DFT results

[r2SCAN-D4//ωB97X-D3(BJ)] PH⁺ + O + 2e⁻ channel in electron ionization of gaseous P(O)H (remark: not checked against measurements): 0 K thermochemical threshold energy = 16.06 eV
[RPBE on rescaled r2SCAN geometries] NbAs (space group I4_1md), freestanding 0.52-nm-thick (100)-oriented thin film, 3 atomic layers, 300 K, current along [001] (remark: not checked against measurements; very sensitive to the Fermi level): ballistic Landauer conductance per width = 1.55 G₀/nm, ballistic electrical conductance divided by cross-section area = 0.229 ×10¹⁵ S/m², area-normalized ballistic conductance relative to bulk = 10.3, conductivity relative to bulk at the same constant relaxation time = 6.12, relative contribution of the majority spin channel to the total ballistic conductance = 56 %
[PBEsol + Boltzmann transport with electron-phonon scattering] B2 NiAl (space group Pm-3m) (remark: the same calculation in r2SCAN missed its lab check on Hall coefficients for a constant mean free path): low-field ordinary Hall constant at 295 K (positive if hole-like) = 0.374 ×10⁻¹⁰ m³/C, phonon-limited μ_H(295 K) = 7.0 cm²/(V s)
[HSE06//r2SCAN+rVV10] Ni/H/Si(100)-(2×1) (single Ni adatom, one H per dimer atom) (remark: the same calculation in r2SCAN+rVV10 missed its lab check on barriers; the adatom is metastable, as it's lower once it enters or rearranges the surface; it lies within the top layers, so is no ordinary adatom): lowest-barrier direction's hop activation energy = 1.194 eV, activation energy for surface diffusion by hopping, second-lowest-barrier direction = 1.479 eV
[PW6B95-D3(BJ)//ωB97X-D3(BJ)] gas-phase oxidative addition Ir(MeCp) + CH3OH → IrH(CH3O)(MeCp) (remark: the same calculation in ωB97M-V missed its lab check on activation energies; strong spin-orbit coupling is left out): H(TS) − H(separated reactants) at 298 K on the singlet (S = 0) surface = -67.7 kJ mol⁻¹
[optB86b-vdW] a 5-layer stack of MoS2 in AbA BaB CbC BcB CbC stacking, sites lettered from the bottom, anions in capitals (remark: not checked against measurements): E_VBM − E_vac (top side) = -5.492 eV, E_C − E_vac,top = -4.527 eV
[r2SCAN+rVV10] Al(111) with 5.4 Cl per nm² on its terrace, etch step *AlCl + *Cl → AlCl2(g) (the Al is an adatom, and takes Cl from the terrace), 1.10 nm² cell (remark: not checked against measurements; another form of the site takes a further ligand with no barrier; the open-shell product is less sure; the saddle may be that of another motion): highest overall barrier between any state and a later state, with the desorption step counted = 2.21 eV
[PBE0-D3(BJ)] gaseous TaEt2: μ = 0.59 D, HOMO eigenvalue = -4.90 eV, calculated energy difference between the LUMO and the HOMO = 3.23 eV, ZPVE = 324.2 kJ mol⁻¹, absolute entropy at 298 K (standard state) = 393 J/(mol K), harmonic wavenumber of the strongest infrared band = 3042 1/cm
[RPBE on rescaled rev-vdW-DF2 geometries] P_Ti defect at a depth of 4.2 Å in Si-terminated C49-TiSi2(021), axes a < c < b, P relaxes off the site (remark: the same calculation in rev-vdW-DF2 missed its lab check on pure metals; the real surface would probably be partly covered by its own adatoms): E_subst for P replacing Ti, with μ(P) = E(PH3, gas) − (3/2)E(H2, gas) and μ(Ti) = E(solid Ti) per atom = 4.11 eV
[r2SCAN+rVV10] Se on Ge's site in free-standing monolayer GeSe (puckered) (remark: an unsure charge correction; such values missed their lab check): (1-/2-) charge transition level above the VBM = 1.15 eV, (1-/2-) charge transition level below the CBM = 0.46 eV, charge-state transition energy E(-1/-2) on the absolute vacuum scale = -3.84 eV
[RPBE on rescaled rev-vdW-DF2 geometries] O_Al in Al3Ti(110) (Al-terminated, top-plane site), O relaxes off the site (remark: the same calculation in rev-vdW-DF2 missed its lab check on pure metals): substitutional formation energy E_f (μ_O from gaseous H2O minus H2, μ_Al from bulk solid Al) = -0.16 eV, segregation energy relative to the equivalent site 5.4 Å below the surface (negative if this site is favored) = -2.05 eV
[scalar-relativistic LDA] an isolated pair of neutral He and Tc atoms, lowest electronic state found, head-on collision, by centre-of-mass energy (remark: not checked against measurements): classical turning point at 1000 eV = 0.265 Å, classical turning point at 3000 eV = 0.149 Å